Simulation summary

Mg6HgO7 (R-3m, rhombohedral) by r2SCAN => formation enthalpy -2.6 eV/atom
TaV2SiC4 (P3m1, trigonal) by LDA (remark: doubtful: it includes the strain energy of another functional's geometry) => formation enthalpy 0.1 eV/atom
GaN (gallium mononitride) (P4_2/mnm, tetragonal) by HSE06 => formation enthalpy -0.5 eV/atom [lab value: GaN (P63mc): formation enthalpy = -160 kJ/mol, or -0.85 eV/atom]
MgY2Cu (P4mm, tetragonal) by r2SCAN => formation enthalpy 0.0 eV/atom
ordered W3Ge0.5Si0.5 (Pm-3, cubic) by PBEsol => formation enthalpy 0.0 eV/atom
Cd3HgS3Se (Amm2) by LDA (remark: doubtful: it includes the strain energy of another functional's geometry) => formation enthalpy -0.5 eV/atom
Y3PtNi2 (P4/mmm, tetragonal) by r²SCAN+rVV10 => formation enthalpy -0.6 eV/atom
Fe2O3 (R-3c) by r2SCAN => formation enthalpy -1.4 eV/atom [lab value: formation enthalpy = -825.5 kJ/mol, or -1.711 eV/atom (298 K)]
CaYSe2 (R-3m, rhombohedral) by r²SCAN+SOC => formation enthalpy -2.2 eV/atom
LiGeNO (Pmmn, orthorhombic) by r2SCAN => formation enthalpy -1.1 eV/atom
LaAu2Si2 (I4/mmm) by MS0 => formation enthalpy -0.7 eV/atom
ordered Cd0.6Mg0.4Se0.2Te0.8 (I-4m2, tetragonal) by r2SCAN => formation enthalpy -0.8 eV/atom
Au3Zn2Al (Cmmm, orthorhombic) by LDA (remark: doubtful: it includes the strain energy of another functional's geometry) => formation enthalpy -0.3 eV/atom
TaVNi2Al2 (P-4m2, tetragonal) by PBEsol => formation enthalpy -0.3 eV/atom
Sn6SiO8 (F-43m, cubic) by SOGGA11 (remark: doubtful: it includes the strain energy of another functional's geometry) => formation enthalpy -1.2 eV/atom
Y2TeS (P63/mmc) by WC => formation enthalpy -1.8 eV/atom